According to HSEsol, an atomically thin sheet of HfZrS2Te2 (uniaxial strain of +0.5% in the sheet plane, transverse to the shortest primitive vector) has a workfunction of 5.08 eV.
At the GGA-PBEsol level, an atomically thin sheet of OsReO6 (isotropic in-plane strain of +0.8%) (remark: doubtful) shows a workfunction of 6.05 eV.
At the optB86b-vdW level, an atomically thin sheet of TaPtSe2Te2 (remark: doubtful) shows a workfunction of 4.49 eV.
According to HSE06, an atomically thin sheet of GeSeTe (same cell size and shape as PtSeTe) (remark: doubtful: this k-mesh is coarse for a metal) has a workfunction of 5.43 eV.
According to HSE06, an atomically thin sheet of ordered GeS1.5Te0.5 (remark: doubtful) has a workfunction of 5.25 eV.
At the optB86b-vdW level, a sheet of SnMoTe4 (remark: doubtful) shows a workfunction of 4.56 eV.
At the mTASK level, an atomically thin sheet of SnGeBi4Se8 (isotropic in-plane strain of +4%) (remark: doubtful) shows a workfunction of 5.94 eV.
According to r²SCAN, an atomically thin sheet of GeScGaTe4 (remark: doubtful) has a workfunction of 5.74 eV.
According to HSE06, an atomically thin sheet of TaMoS2Se2 (uniaxially strained by +2% along a shortest lattice vector) (remark: doubtful) has a workfunction of 6.05 eV.
According to LDA, an atomically thin sheet of SnTiS2Se2 has a workfunction of 6.03 eV.
According to r²SCAN, an atomically thin sheet of WReO6 (remark: doubtful) has a workfunction of 6.95 eV.
According to GGA-PBEsol, a sheet of MoReSe4 (+1% uniaxial strain along a shortest lattice vector, other dimensions held) has a workfunction of 4.32 eV.
At the GGA-PBEsol level, an atomically thin sheet of VOCl shows a workfunction of 5.25 eV.
According to LDA, an atomically thin sheet of WReSeS3 (remark: doubtful) has a workfunction of 4.39 eV.
At the GGA-PBEsol level, an atomically thin sheet of Sb5P (remark: doubtful) shows a workfunction of 3.92 eV.
At the GGA-PBEsol level, an atomically thin sheet of TaS2 (εyy = +2.4%, other strain components zero, y in-plane and ⊥ shortest lattice vector) shows a workfunction of 5.99 eV.